First-principles data

Q: What does r2SCAN with HSE06 band edges give for Cu3PSe2S2 (Pmn21)?
A: The p-type pinning energy E<sub>pin</sub>(p) − E<sub>VBM</sub> is -1.10 eV and the n-type pinning energy below the conduction band minimum is 1.03 eV.

Task: estimate the HSE06 result for the (10-14) surface of ilmenite-type MgSnO3 (R-3) (ending in half a plane of O over 2 O and MgSn, from the bulk band edges).
Answer: valence band maximum below the vacuum level 8.68 eV

Task: estimate the r2SCAN result for FePd<sub>2</sub>(101) surface (No. 139) (top layer a half-occupied layer of Fe, then Pd).
Answer: magnetic moment within the atomic spheres of the uppermost Fe atoms 3.31 μB and magnetic moment within the atomic spheres of the uppermost Pd atoms 0.34 μB

Q: What does r2SCAN give for Ag<sub>2</sub>CaF<sub>8</sub>Zr(112) surface (No. 82) (top layer F, then F and F, from the bulk band edges)?
A: The conduction band minimum below the vacuum level is 3.62 eV.

Task: estimate the HSE06 result for Ba<sub>2</sub>O<sub>6</sub>WZn(100) surface (No. 225) (top layer O, then 2 Ba, from the bulk band edges).
Answer: valence band maximum below the vacuum level 4.83 eV

Task: estimate the HSE06 result for CuF<sub>11</sub>NaZr<sub>2</sub>(010) surface (No. 2) (top layer CuF<sub>2</sub>, then F, from the bulk band edges).
Answer: valence band maximum below the vacuum level 10.20 eV

Task: estimate the r2SCAN+rVV10 result for a random solid solution of Hf<sub>x</sub>W<sub>1−x</sub>Se<sub>2</sub> (x = 0.952) (No. 164).
Answer: ΔE<sub>mix</sub> 11.8 meV per atom, solid-solution interaction parameter W 0.784 eV per shared site, net spin moment m<sub>s</sub> 0.03 μ_B/atom, theoretical density 7.44 g/cc and deviation from Vegard's law, (V − V<sub>Vegard</sub>)/V<sub>Vegard</sub> 0.1 %

Task: estimate the r2SCAN with HSE06 band edges result for the Dy<sub>Cd</sub> defect in Cd<sub>3</sub>O<sub>5</sub>Si (No. 129) (Wyckoff 4d, x = 0, y = 0, z = 0, most favourable chemical potentials for this defect) (remark: further charges may be stable).
Answer: formation energy with the Fermi level at midgap -0.93 eV

Q: What does r2SCAN with HSE06 band edges give for Si on N's site in pyrite-type GeN2 (Pa-3)?
A: The number of singly occupied orbitals in the +3 charge state is 0.00, the number of singly occupied orbitals in the +2 charge state is 1, the number of singly occupied orbitals in the +1 charge state is 2, the number of singly occupied orbitals in the 0 charge state is 1 and the number of singly occupied orbitals in the -1 charge state is 0.00.

Q: What does r2SCAN give for the (001) surface of K2MoO4 (C2/m) (ending in O over O and K)?
A: The Δz of surface O (positive away from the slab center) is -0.07 Å.

Q: What does r2SCAN give for B<sub>2</sub>CeOs<sub>2</sub>(111) surface (No. 70) (top layer Ce, then B)?
A: The Δz of surface Ce (positive away from the slab center) is -0.03 Å.

Q: What does r2SCAN with HSE06 band edges give for the Mn<sub>Mg</sub> defect in Mg<sub>3</sub>O<sub>6</sub>Te (No. 148)?
A: The zero-phonon energy for hole capture at a centre of charge 0 is 2.66 eV, the structural relaxation energy after a defect of charge 0 captures a hole is 1.31 eV, the mean energy of the phonons coupled to hole capture by a centre of charge 0 is 59 meV, the lower limit on the Huang–Rhys factor for hole capture by a center of charge 0 is 22.3, the classical barrier ΔE<sub>b</sub> for non-radiative hole capture in the 0 charge state is 0.35 eV and the E<sub>em</sub> (radiative h⁺ capture, initial charge 0) is 1.35 eV.

Task: estimate the r2SCAN result for a self-trapped hole in B-type Sc2O3 (C2/m).
Answer: self-trapping energy 0.45 eV, trap level above the valence band edge 1.73 eV and lattice deformation energy 1.28 eV

Q: What does HSE06 give for InLa<sub>3</sub>Te<sub>6</sub>(111) surface (No. 36) (top layer La, then Te, from the bulk band edges)?
A: The conduction band minimum below the vacuum level is 3.78 eV.

Task: estimate the HSE06 result for Si<sub>i</sub> migration in monoclinic HfO<sub>2</sub> (No. 14) (+4 charge state).
Answer: migration barrier in the (1 0 0) plane 2.54 eV

Task: estimate the r2SCAN with HSE06 band edges result for the H<sub>i</sub> defect in FHfKS<sub>2</sub> (No. 11) (defect formation energy minimized over growth conditions).
Answer: formation energy with the Fermi level at midgap 0.86 eV

Q: What does r2SCAN give for P<sub>5</sub>Tm(010) surface (No. 11) (top layer TmP, then P, from the bulk band edges) (remark: 4f levels left out)?
A: The valence band maximum below the vacuum level is 4.51 eV.

Task: estimate the r2SCAN+rVV10 result for DyPSe3S (P-1).
Answer: P–S nearest-neighbor distance 2.07 Å, P–Se nearest-neighbor distance 2.16 Å and Dy–S nearest-neighbor distance 2.80 Å

Task: estimate the r2SCAN result for the (001) surface of Nd3TaO7 (C2221) (ending in Nd2O3 over O, from the bulk band edges) (remark: 4f levels left out).
Answer: conduction band minimum below the vacuum level 0.36 eV

Task: estimate the HSE06 result for O<sub>C</sub>–O<sub>i</sub> in 4H-CSi (No. 186).
Answer: pairing energy (p-type limit, E<sub>F</sub> = E<sub>v</sub>, energy released on pairing) 0.64 eV, pairing energy (E<sub>F</sub> = E<sub>v</sub> + E<sub>g</sub>/2, energy released on pairing) 3.32 eV, pairing energy (n-type limit, E<sub>F</sub> = E<sub>c</sub>, energy released on pairing) 3.33 eV and pairing energy (neutral defects, energy released on pairing) 4.63 eV

Q: What does r2SCAN+rVV10 with HSE06 band edges give for the N<sub>S</sub> defect in Cd<sub>2</sub>HgSSe<sub>2</sub> (No. 36) (defect formation energy minimized over growth conditions)?
A: The E<sub>form</sub> at the VBM (q = 0) is 4.30 eV and the E<sub>form</sub> at the VBM (q = -1) is 4.37 eV.

Task: estimate the HSE06 result for double perovskite Ca<sub>3</sub>O<sub>6</sub>Te(010) surface (top layer O, then O and CaO, from the bulk band edges).
Answer: conduction band minimum below the vacuum level 2.06 eV

Task: estimate the PBE0 result for C<sub>Al</sub>–Y<sub>Al</sub> in alpha-Al<sub>2</sub>O<sub>3</sub> (remark: C_Al–Y_Al(-3) can rearrange into a lower defect; C_Al–Y_Al(-3) is lower with its parts further apart; C_Al–Y_Al(-3) has rearranged away from the named sites; the host may rearrange around C_Al(-3)).
Answer: pairing energy ((C<sub>Al</sub>–Y<sub>Al</sub>)<sup>-3</sup> from C<sub>Al</sub><sup>-3</sup> + Y<sub>Al</sub><sup>0</sup>, energy released on pairing) 0.70 eV

Q: What does r2SCAN give for a random solid solution of Hf<sub>x</sub>Zr<sub>1−x</sub>B<sub>2</sub> (x = 0.25) (No. 191)?
A: The ΔE<sub>mix</sub> is 0.8 meV per atom, the solid-solution interaction parameter W is 0.014 eV per shared site, the theoretical density is 7.32 g/cc and the deviation from Vegard's law, (V − V<sub>Vegard</sub>)/V<sub>Vegard</sub> is 0.0 %.